At the r2SCAN level, LaCu2Al2 intermetallic (I4/mmm, No. 139) shows a Re(ε) at 633 nm of -1.7 and an imaginary part of the dielectric constant at a wavelength of 633 nm of 15. According to r2SCAN, calcium palladium phosphide (CaPd4P2) (P42/mnm, No. 136) has a Re(ε) at 633 nm of -6.3 and an imaginary part of the dielectric constant at a wavelength of 633 nm of 14. According to r2SCAN, titanium nickel germanide (TiNiGe) (Pnma, No. 62) has a Re(ε) at 633 nm of 2.0 and an imaginary part of the dielectric constant at a wavelength of 633 nm of 24. According to r2SCAN, TiRhAl intermetallic (P-62m, No. 189) has a Re(ε) at 633 nm of 7.4 and an imaginary part of the dielectric constant at a wavelength of 633 nm of 26. According to r2SCAN, TiFeRhSn (F-43m) has a Re(ε) at 633 nm of 8.4 and an imaginary part of the dielectric constant at a wavelength of 633 nm of 16. At the r2SCAN level, cerium tin hydride (Ce2SnH2) (I4/mmm, No. 139) shows a Re(ε) at 633 nm of 5.6 and an imaginary part of the dielectric constant at a wavelength of 633 nm of 16. At the r2SCAN level, La3RhIn2Al3 intermetallic (P-62m, No. 189) shows a Re(ε) at 633 nm of 2.5 and an imaginary part of the dielectric constant at a wavelength of 633 nm of 21. At the r2SCAN level, Fe2Co4AlSi (R-3m) shows a Re(ε) at 633 nm of 24 and an imaginary part of the dielectric constant at a wavelength of 633 nm of 29. According to r2SCAN, ScCo6Ge4Si2 (P6/mmm, No. 191) has a Re(ε) at 633 nm of 4.3 and an imaginary part of the dielectric constant at a wavelength of 633 nm of 9.3. At the r2SCAN level, HfMnSi (P-62m) shows a Re(ε) at 633 nm of 3.4 and an imaginary part of the dielectric constant at a wavelength of 633 nm of 22. According to r2SCAN, lutetium copper silicide (Lu3Cu4Si4) (Immm, No. 71) has a Re(ε) at 633 nm of 8.1 and an imaginary part of the dielectric constant at a wavelength of 633 nm of 21. According to r2SCAN, La2RuGe3 (Fmmm) has a Re(ε) at 633 nm of 4.2 and an imaginary part of the dielectric constant at a wavelength of 633 nm of 17. According to r2SCAN+rVV10, Ag2PdCl5 (Cmcm) has a Re(ε) at 633 nm of 3.4 and an imaginary part of the dielectric constant at a wavelength of 633 nm of 4.7. At the r2SCAN level, ScMg2Au (F-43m) shows a Re(ε) at 633 nm of -1.8 and an imaginary part of the dielectric constant at a wavelength of 633 nm of 12. At the r2SCAN level, barium palladium phosphide (BaPd3P2) (C2/m, No. 12) shows a Re(ε) at 633 nm of -4.4 and an imaginary part of the dielectric constant at a wavelength of 633 nm of 11. According to r2SCAN, Ca2LaCu6 intermetallic (P6/mmm, No. 191) has a Re(ε) at 633 nm of -9.8 and an imaginary part of the dielectric constant at a wavelength of 633 nm of 10. According to r2SCAN, MnNiZn2 intermetallic (I4/mmm, No. 139) has a Re(ε) at 633 nm of -0.34 and an imaginary part of the dielectric constant at a wavelength of 633 nm of 17. According to r2SCAN, Mg4NiSn intermetallic (Immm, No. 71) has a Re(ε) at 633 nm of -11 and an imaginary part of the dielectric constant at a wavelength of 633 nm of 35. According to r2SCAN, NbPt14Zn intermetallic (P4/mmm, No. 123) has a Re(ε) at 633 nm of -20 and an imaginary part of the dielectric constant at a wavelength of 633 nm of 36. At the r2SCAN level, SmRh (Pm-3m) shows a Re(ε) at 633 nm of -2.5 and an imaginary part of the dielectric constant at a wavelength of 633 nm of 13. According to r2SCAN, Sc4Mg3Ag intermetallic (P4/mmm, No. 123) has a Re(ε) at 633 nm of -3.0 and an imaginary part of the dielectric constant at a wavelength of 633 nm of 16. According to r2SCAN, Zr2NbAu intermetallic (P4/mmm, No. 123) has a Re(ε) at 633 nm of -5.3 and an imaginary part of the dielectric constant at a wavelength of 633 nm of 20. At the r2SCAN level, V7Cr intermetallic (I4/mmm, No. 139) shows a Re(ε) at 633 nm of 4.8 and an imaginary part of the dielectric constant at a wavelength of 633 nm of 24. According to r2SCAN, ordered Hf1.5Zr0.5Au (P4mm, No. 99) has a Re(ε) at 633 nm of 4.0 and an imaginary part of the dielectric constant at a wavelength of 633 nm of 20. At the r2SCAN level, ScMg2In (Cmcm) shows a Re(ε) at 633 nm of -5.9 and an imaginary part of the dielectric constant at a wavelength of 633 nm of 23. At the r2SCAN level, CaMg2Zn intermetallic (Cmcm, No. 63) shows a Re(ε) at 633 nm of -13 and an imaginary part of the dielectric constant at a wavelength of 633 nm of 9.6. At the r2SCAN level, skutterudite NiSb3 shows a Re(ε) at 633 nm of -2.2 and an imaginary part of the dielectric constant at a wavelength of 633 nm of 26. According to r2SCAN, ZrWIr6 (P-6m2) has a Re(ε) at 633 nm of 13 and an imaginary part of the dielectric constant at a wavelength of 633 nm of 34. According to r2SCAN, AgNiSe2 (R-3m) has a Re(ε) at 633 nm of -3.8 and an imaginary part of the dielectric constant at a wavelength of 633 nm of 15. At the r2SCAN level, LaRu2Si2N (I4/mmm, No. 139) shows a Re(ε) at 633 nm of 6.1 and an imaginary part of the dielectric constant at a wavelength of 633 nm of 12. According to r2SCAN, barium silver silicide (Ba3Ag2Si2) (C2/m, No. 12) has a Re(ε) at 633 nm of 3.1 and an imaginary part of the dielectric constant at a wavelength of 633 nm of 14. According to r2SCAN, Cu2PdIn (F-43m) has a Re(ε) at 633 nm of -8.7 and an imaginary part of the dielectric constant at a wavelength of 633 nm of 3.6.